Computed values

PBE predicts that the (001) surface of FeCoNi in P2/m (6.1 Å film) has an average distance from each atom to its closest neighbor of 2.473 Å, a z_max − z_min of the slab's atomic positions of 4.031 Å and a shortest nearest-neighbor distance of 2.467 Å.

PBE+D3 gives monoclinic ordered Ga₀.₅Al₀.₅Sb in C2/m (remark: doubtful) a mean density of states in a window of roughly ±0.4 eV centred on EF of 0.396 states/eV per atom.

PBE0@PBE predicts that orthorhombic ordered Mg₀.₇₅Zn₀.₂₅F₂ in Immm has a computed widest DOS gap near the Fermi level EF of 8.975 eV and a computed energy separation between the highest filled and lowest empty states of 8.975 eV.

PBE+D3(BJ) gives rhombohedral F₂I₂KY in R3m a lattice constant a of 4.194 Å and a lattice parameter c of 32.09 Å.